Simulation summary

crystal, symmetry, functional, result, experiment
ordered BeSn0.5Si0.5As2, I-4, r²SCAN, calculated density 4.69 g/cm3; energy above the convex hull of competing phases 14 meV atom⁻¹; cohesive energy per atom 3.64 eV/atom, -
MgTb2S4, Fd-3m, r²SCAN, calculated density 4.48 g/cm3; energy above the convex hull of competing phases 20 meV atom⁻¹, MgTb2S4 (MnY2S4 type): density = 5.15 g/cm³ (X-ray)